First-principles data

When ScRh2Si3 (space group I4/mmm) is calculated with r2SCAN meta-GGA, the reflectance (450 nm) is 44 %, the reflectance (550 nm) is 41 %, the reflectance (633 nm) is 51 % and the reflectance (650 nm) is 52 %.
We ran r2SCAN meta-GGA on tetragonal Pt₅NbTi₄ (space group P4/mmm, #123) and found that its states at the Fermi level per eV per atom of its element (Ti 3d) is 0.81, its states at the Fermi level per eV per atom of its element (Nb 4d) is 0.84 and its states at the Fermi level per eV per atom of its element (Pt 5d) is 0.24.
When 5H-AlCaSi is calculated with r2SCAN meta-GGA, the unscreened plasma energy of free electrons is 3.29 eV, the least unscreened plasma energy over polarisations is 2.06 eV, the lowest plasmon is 13.85 eV, the sunlight absorbed by an opaque piece is 55 %, the daylight through a 10 nm film is 40 % and the width of hyperbolic range is 0.00 eV.
We ran r2SCAN meta-GGA on orthorhombic Rh₂MgY₃ (space group Ibam, #72) and found that its permittivity at 633 nm (ε1) is -4.6 and its permittivity at 633 nm (ε2) is 16.
We ran r2SCAN meta-GGA on rhombohedral InAuPdLa (space group R3m, #160) and found that its electrons per atom (filled shells, La 5d) is 2.1, its band centre from the Fermi level (filled shells, La 5d) is -2.62 eV, its electrons per atom (filled shells, La 4f) is 0.2, its band centre from the Fermi level (filled shells, La 4f) is -2.20 eV, its electrons per atom (filled shells, Pd 4d) is 9.3 and its band centre from the Fermi level (filled shells, Pd 4d) is -3.00 eV.
We ran r2SCAN+U on trigonal RuNpRhO₆ (space group P-31c, #163) and found that its volume is 11.4 Å³/atom.
When CuMg14AlO16 (space group Pmmm) is calculated with r2SCAN meta-GGA, the electron density of states mass is 0.38 m_e, the effective density of conduction states at 300 K is 5.9e+18 per cm³, the distance to the next conduction band is 2.29 eV, the hole mass is 4.2 m_e, the hole density of states mass is 7.7 m_e and the effective density of valence states at 300 K is 5.4e+20 per cm³.
We ran r2SCAN meta-GGA on tetragonal FeMnSi₄ (space group P4/mmm, #123) and found that its reflectance (450 nm) is 43 %, its reflectance (550 nm) is 44 %, its reflectance (633 nm) is 43 % and its reflectance (650 nm) is 42 %.
We ran r2SCAN meta-GGA on rhombohedral PtTl₃K₃O₈ (space group R-3m, #166) and found that its hole mass (in the ab plane) is 1.5 m_e and its hole mass (along c) is 7.6 m_e.
We ran r2SCAN+rVV10 on tetragonal BiIrSr₂N (space group P4/mmm, #123) and found that its interband ε2 (0.5 eV) is 23, its interband ε2 (0.75 eV) is 26, its interband ε2 (1 eV) is 12, its interband ε2 (1.25 eV) is 7.5, its interband ε2 (1.5 eV) is 6.4 and its interband ε2 (2 eV) is 5.6.
When ruthenium-99 Mössbauer spectra of tetragonal Ir₅Ru₄Ni (space group P4/mmm, #123) is calculated with r2SCAN meta-GGA, the mean isomer shift against Ru metal is -0.11 mm/s.
We ran r2SCAN meta-GGA on orthorhombic Ag₂CoY₅ (space group Pbam, #55) and found that its colour CIELAB (L*) is 79, its colour CIELAB (a*) is -1, its colour CIELAB (b*) is 3 and its colour CIELAB (C*) is 3.
We ran r2SCAN+rVV10 on trigonal ThNaCsI₆ (space group P-31c, #163) and found that its volume is 50.0 Å³/atom.
We ran HSE06 hybrid DFT on rhombohedral KSn₂P₃O₁₂ (space group R-3c, #167) and found that its theoretical least direct gap is 5.34 eV, its theoretical band gap with spin-orbit coupling is 5.34 eV and its theoretical least direct gap with spin-orbit coupling is 5.34 eV.
We ran r2SCAN meta-GGA on monoclinic Bi₃AgLi₂Se₆ (space group C2/m, #12) and found that its electrons per atom (filled shells, Ag 4d) is 9.9, its band centre from the valence band top (filled shells, Ag 4d) is -3.50 eV, its electrons per atom (filled shells, Bi 6s) is 2.0, its band centre from the valence band top (filled shells, Bi 6s) is -10.56 eV, its electrons per atom (filled shells, Bi 6p) is 2.3 and its electrons per atom (filled shells, Se 4p) is 4.7.
When BaPtGa3 (space group I4mm) is calculated with r2SCAN meta-GGA, the width of hyperbolic range is 0.00 eV and the mean interband ε2 from 800 to 2500 nm is 37.